DFT results

| crystal | symmetry | theory | remark | ΔH_mix relative to AgCoS2 (R-3m) and AgCoSe2 (R-3m) [meV/atom] |
|---|---|---|---|---|
| AgCoSeS | Cm | MACE-MPA-0+D3(BJ) (machine-learned potential) | doubtful: the cell and its end members may not have kept one structure | 2.721 |
| Ag3Co3Se5S | Cm | MACE-MPA-0+D3(BJ) (machine-learned potential) | doubtful: the cell and its end members may not have kept one structure | 2.645 |